| crystal | space group | case | functional | remark | result |
|---|---|---|---|---|---|
| rhombohedral F6GeK2Mn | R-3, no. 148 | In incorporated on the Ge sublattice (InGe), 1 out of 4 | optPBE-vdW | doubtful: it includes the strain energy of another functional's geometry | substitution energy -0.05 eV |
| monoclinic GeN8Si4Sn | Pm, no. 6 | - | PBEsol | - | electron effective mass 0.42 mₑ |
| tetragonal Al5Co2IrNi2 | P4mm, no. 99 | (110) surface plane, 4.1 Å thin film | HSE06 | - | computed bandgap energy 0.00 eV |
| tetragonal Ir4Mg8Sr | I4/mmm, no. 139 | - | HSE06 | - | density of states within about 0.4 eV of the Fermi energy 0.456 states/eV per atom |
| monoclinic Ca3Ni7Si2 | C2/m, no. 12 | La incorporated on the Ca sublattice (LaCa) (16-fold site), 1 out of 9 | HSE06 | - | density of states within about 0.4 eV of the Fermi energy 0.364 states/eV per atom |
| Ga3AlPAs3 | P3m1 | S substituting for P, 1 in 4 | HSE06 | doubtful | computed widest DOS gap near the Fermi level EF 1.018 eV; total magnetization of the cell 0.000 Bohr magnetons; highest spin magnetic moment among all atomic sites 0.000 Bohr magnetons |
| tetragonal BaFMnP | P4/nmm, no. 129 | (100) surface plane, 7.9 Å thin film | LDA | - | computed bandgap energy 0.00 eV |
| Ru3PtGa4 | R-3m | - | PBEsol | - | formation enthalpy -0.44 eV per atom |
| rhombohedral KO8S2V | R-3, no. 148 | - | r²SCAN+rVV10 | - | highest spin magnetic moment among all atomic sites 1.671 Bohr magnetons |
| tetragonal FeOPdTe | P4/nmm, no. 129 | - | LDA | - | computed bandgap energy 0.00 eV |
| tetragonal Al2CaTe4 | I422, no. 97 | (100) surface plane, 4.0 Å thin film | r2SCAN | - | IP 5.70 eV |
| Ca2Ag | P-62m | - | PET-OMat-S (machine-learned potential) | - | atomic volume 31.0 Å^3/atom |